DFT results

Within GGA-PBEsol, PbCu2BeSe4 (Fmm2) is found to have a mean atomic volume of 21.8 Å³ per atom.